| Crystal | Symmetry | Case | Theory | Remark | Result | lab value |
|---|---|---|---|---|---|---|
| SnCu | - | thin (10-10)-oriented layer, thickness ~7 Å, Ta replacing the outermost Sn atoms | RPBE | - | work function 4.49 eV | - |
| MgPbO2 | P4mm | - | r²SCAN | - | calculated energy gap 2.16 eV | - |
| TaW | Cmmm | (100) surface, 9.6 Å film | PBEsol | - | γ_surf 3.80 J/m^2 | - |
| In | Im-3m | (111) surface, 9.7 Å film | PBEsol | - | calculated energy gap 0.00 eV | bulk In (I4/mmm): band gap 0 eV (a metal, no gap) |
| GeBiSbTe4 | Cm, no. 8 | two-dimensional crystal, 2 monolayers | r²SCAN | doubtful | conduction band minimum below the vacuum level 5.30 eV | - |
| In4AsN3 | Pm-3m | - | PET-OMAD-S (machine-learned potential) | doubtful: the cell and its end members may not have kept one structure | enthalpy of mixing ΔH_mix from the Fm-3m end members InN and InAs 404.7 meV atom⁻¹ | - |
| palladium disulfide | Pbca, no. 61 | - | PBE+D3(BJ) | - | mean density of states in a window of roughly ±0.4 eV centred on E_F 0.206 states/eV per atom | - |
| GaAlAs2 | Cm | - | r²SCAN | - | atomic volume 22.8 Å^3/atom | - |
| TaWN2 (100) surface | Imm2, no. 44 | thickness t = 4.4 Å | r²SCAN | - | mean density of states in a window of roughly ±0.2 eV centred on E_F 0.836 states/eV per atom | - |
| HgZnSeTe | P3m1, no. 156 | - | Stillinger-Weber (force field) | - | atomic volume 28.2 Å^3/atom | - |
| TiNbMoSi6 | P2, no. 3 | neutral niobium antisite on the titanium site, 36-atom simulation cell | PBEsol | - | mean density of states in a window of roughly ±0.4 eV centred on E_F 0.335 states/eV per atom | - |
| CoSBr | Pmmn, no. 59 | two-dimensional crystal, layer number N = 1 | WC+SOC | - | work function 5.66 eV | - |
| LaGa2 | P6/mmm, no. 191 | - | MS2 | - | calculated energy gap 0.00 eV | band gap 0 eV (a metal, no gap) |
| MgMnMo2N4 (11-20) surface | P-3m1, no. 164 | thickness t = 5.7 Å | PBEsol | - | nearest-neighbor distance averaged over all atoms 2.002 Å; film thickness measured between the outermost atomic centers 4.252 Å; shortest interatomic distance d_min 1.924 Å | - |
| CSi3 (11-20) surface | R3m, no. 160 | thickness t = 10.2 Å | r²SCAN | - | work function 4.86 eV | - |
| ScVSi4 | F222, no. 22 | - | vdW-DF-C09 | - | mean density of states in a window of roughly ±0.2 eV centred on E_F 0.431 states/eV per atom | - |
| WNbSi4 | - | thin (001)-oriented layer, film thickness ~12 Å | PBEsol | - | mean density of states in a window of roughly ±0.2 eV centred on E_F 0.438 states/eV per atom | - |
| Al2Ga4P3As3 | P1, no. 1 | - | r²SCAN | - | transverse wave speed c_T in a polycrystalline solid 3.489 km/s; elastic-constant Debye temperature T_D 414.0 K | - |
| ordered Sn0.5Ge0.5O2 | P21/c, no. 14 | - | PBEsol | - | unit-cell edge length a 5.475 Å; unit-cell parameter b 4.632 Å; c-axis lattice parameter 5.482 Å; density 6.583 g cm⁻³; nearest-neighbor distance averaged over all atoms 1.922 Å; lattice parameter β (conventional cell) 112.1 degrees | - |
| hexagonal close-packed zinc (10-10) surface | - | thickness t = 9.2 Å | PET-OMAD-S (machine-learned potential) | - | γ_surf 0.70 J/m^2 | Zn (hcp, P63/mmc): mean surface energy 0.8 J/m² |
| Ti2CO2 | I-4m2, no. 119 | arsenic-for-carbon substitution, 1-in-5 replacement | PBE+D3(BJ) | doubtful: the moment doesn't fit the electron count, so bands are partly filled on this k-mesh | cell spin magnetic moment 0.546 μ_B; highest spin moment of any atom 0.048 μ_B | - |
| Sn2GeCSi4O16 | C2, no. 5 | - | PBE | - | conduction-band effective mass 0.69 m0 | - |
| Co3Al4 | C2/m, no. 12 | - | PBEsol | - | atomic volume 13.8 Å^3/atom | - |
| Ta2V3CN4 | I4/mmm | (110) surface, 6.3 Å film | PBE | - | mean density of states in a window of roughly ±0.2 eV centred on E_F 0.647 states/eV per atom | - |